Calculated properties

OFR2 gives tetragonal FeRh2Al3 (P4/mmm) (sheared by +1.8% between the [100] and [001] axes) an electronic density of states near the Fermi level (within about 0.2 eV) of 0.442 states/eV per atom, a total energy per atom referenced to zero strain of 1.698 meV per atom and a shear stress of 2.390 GPa.
rMS-RPBEl gives cubic GaSnBi2 (Fm-3m) an electronic density of states near the Fermi level (within about 0.2 eV) of 0.609 states/eV per atom.